Computed values

A C atom (bonded to H, 2 C and Hf; one of 10 alike) of intact adsorbed HfCp2Cl2 on amorphous Al2O3 with 7.2 OH groups/nm² (surface coverage 0.90 nm⁻²) was studied in HSE06 ΔSCF on r²SCAN+rVV10 geometries (remark: its lab check passed, but had no case like this; one small patch, and a learned potential made the glass; the surface is metastable, as it has a lower form), where its EB(C 1s) (adsorbate-free surface E_vac = 0, calibrated to one experimental line) equals 289.78 eV.